First-principles data

Within HSE06-D3(BJ)//r²SCAN+rVV10 with a ωB97M-V cluster correction, the etch step (*O)SnF3 + H2O(g) → *OH + SnF3(OH)(g) (H2O breaking the last Sn-O back bond; once the site has reacted with 2 HF; Sn in place of the reacting Si atom; the site also has a dative bond to *OH) on α-cristobalite SiO2(101) surface with 4.9 single silanols/nm² (1.63 nm² surface cell) (remark: r2SCAN+rVV10 missed its lab check on barriers; a better way to the gas may need less; a higher saddle may lie on the way; other bonds change too; the saddle may be that of another motion) is found to have an overall barrier (largest rise from any state to a later one, desorption included) of 2.37 eV. inward migration of S at the IrSi(011) surface with Si termination (b < a < c convention, S at 1.3 atoms/nm², from its ground-state adsorption site into its ground-state site within 2.15 Å) was studied in BEEF-vdW on rescaled rev-vdW-DF2 geometries (remark: not checked against measurements; a whole plane shifted sideways, so it may depend on the slab's size; a lower route may have been missed; the saddle leads to a state with a displaced host atom), where its overall barrier (without zero-point energy) equals 4.33 eV.